Fe4GeAs3Te4 (P1) | r2SCAN meta-GGA | bulk modulus: 109 GPa